Calculated properties

With r2SCAN+rVV10 on rev-vdW-DF2 geometries, we obtain for an ordered monolayer of the thiol C11H24OS (R-SH → RS* + ½ H2, R = 11-hydroxyundecyl) on bare (111)-oriented nickel surface (surface density 4.81 molecules per nm², 1 in each cell) (remark: not checked against measurements; uncertain by about 0.2 μB) a change in the ferromagnetic slab's spin magnetic moment on monolayer formation of -0.4 μB per molecule.
Calculations on an ordered monolayer of the carboxylic acid C11H5F17O2 (R-COOH → RCOO* + ½ H2, R = 1H,1H,2H,2H-perfluorodecyl) on bare Co(0001) (2.72 molecules per nm², 1 per cell) with BEEF-vdW on rev-vdW-DF2 geometries (remark: not checked against measurements; uncertain by about 0.2 μB) yield a change in the ferromagnetic slab's spin magnetic moment on monolayer formation of 0.1 μB per molecule.